Computed values

formula	space group	method	remark	result
rhombohedral Li6MgO	No. 166	r²SCAN+rVV10	-	volumetric mass density 1.05 g/cm³; energy above the convex hull of competing phases 65 meV atom⁻¹; cohesive energy Ec 2.50 eV per atom; electronic density of states at the Fermi level N(EF) 0.27 per eV per atom
trigonal Y2ThC3	No. 164	r²SCAN	the magnetic order is undecided	largest local moment 0.47 μB; saturation magnetization 0.20 T; Fermi-level spin polarization magnitude 66 %; E(lowest non-FM order) − E(FM) 3 meV per magnetic atom
orthorhombic WO2Cl2	No. 44	r²SCAN+D4 with independent particles and HSE06's gap	-	variation of the optical absorption onset with polarisation 0.60 eV
YBeAl3	I4mm	r²SCAN	-	calculated electronic band gap 0.00 eV